PBEsol against the same mixture gives Rb2NiMnBr6 [Fm-3m] (compare: mixture) an energy above the competing phase assemblage at the GGA-PBEsol level of 11 meV atom⁻¹.
PBEsol against the same mixture predicts that calcium perchlorate [Fddd] (compare: mixture) has an energy above the competing phase assemblage at the GGA-PBEsol level of 19 meV atom⁻¹.
PBEsol against the same mixture gives LaYGe3 [C222_1] (compare: mixture) an energy above the competing phase assemblage at the GGA-PBEsol level of 51 meV atom⁻¹.
PBEsol against the same mixture gives Be28Al3C14N3 [Imm2] (compare: mixture) an energy above the competing phase assemblage at the GGA-PBEsol level of 32 meV atom⁻¹.